Cu₂CoSiO₅ in C2/m by r2SCAN+U => thermal-conductivity-weighted median phonon mean free path Λ_50 at 300 K (Boltzmann transport, r2SCAN with Hubbard U) 47.4 nm, Γ_4ph/Γ_total of heat-carrying phonons at 300 K (r2SCAN+U, BTE) 17.3 %
Hf5Sn3B in P63/mcm, (0001) surface by r²SCAN => work function 3.49 eV